MnMoH (P3m1) by PET-OMat-S (machine-learned potential) -> lowest optical phonon frequency at Γ (imaginary shown as negative) 152.5 cm^-1
HfVS4 (P-3m1), ε_biax = +1% in the (0001) plane by PBE+D3(BJ) -> a-axis lattice constant 3.467 Å, lattice constant c 22.15 Å, mass per unit volume 5.151 g/cm³, mean nearest-neighbour (NN) spacing 2.456 Å, shortest center-to-vertex distance in the S coordination polyhedron 2.402 Å, d_max from S to its first coordination shell 2.509 Å
CsLaTiNbO6 (F-43m) by PBE -> atomic volume 13.5 Å³/atom
ZrPtS2Se2, sheet, +3% uniaxial strain in its plane, at right angles to a shortest lattice vector by revPBE (remark: doubtful) -> ionization energy 5.30 eV